First-principles data

Within MGGAC, Mg2CdZnO4 [P-42m] is found to have an average electron effective mass of 0.28 m0.